amorphous In-Ga-Zn oxide (In:Ga:Zn = 3:2:1), O atom (of those within 4 Å) whose 1s level changes most at an O vacancy (charge +2); LAK ΔSCF on r2SCAN geometries (remark: not checked against measurements; a learned potential made the glass; some sites aren't minima in HSE06; some sites include a lasting rearrangement of the glass); scatter (1σ) of the core-level O 1s binding-energy shift (over 36 sites): 0.53 eV
amorphous InGaZnO4 of low density (5.53 g/cm³), hydroxyl's O at interstitial H (charge +1); HSE06 ΔSCF on r2SCAN geometries (remark: a learned potential made the glass; some sites aren't minima in HSE06; some sites include a lasting rearrangement of the glass); scatter (1σ) of the core-level O 1s binding-energy shift (over 37 sites): 0.46 eV
amorphous In-Zn oxide (In:Zn = 1:2), hydroxyl's O at interstitial H (charge +1); LAK ΔSCF on r2SCAN geometries (remark: a learned potential made the glass; some sites aren't minima in HSE06; some sites include a lasting rearrangement of the glass); scatter (1σ) of the core-level O 1s binding-energy shift (over 27 sites): 0.42 eV
In-Ga-Zn oxide (amorphous, 2:3:1 metal atomic ratio), O atom (of those within 4 Å) whose 1s level changes most at an O vacancy holding one H (charge -1; with two electrons trapped on metals); r2SCAN ΔSCF (remark: not checked against measurements; a learned potential made the glass; some sites may ionize in a larger cell; some sites aren't minima in HSE06; some sites include a lasting rearrangement of the glass; most sites are probably less stable than at charge +1); scatter (1σ) of the core-level O 1s binding-energy shift (over 30 sites): 0.51 eV